compound, symmetry, case, theory, remark, specific surface energy [J/m2]
(110) InGa2As3 surface, Cmc2_1, 12.0 Å slab, PBE+D3(BJ), doubtful: it includes the strain energy of another functional's geometry, 0.7
(110) AgCuO4 surface, Imma, 4.1 Å slab, DFT-PBEsol, -, 0.2
matlockite-type BaFCl, P4/nmm, "(100) surface, 11.1 Å film", PET-OMAD-S (machine-learned potential), -, 0.4
(100) hafnium titanate surface, Pmn2_1, 7.8 Å slab, DFT-PBEsol, -, 0.5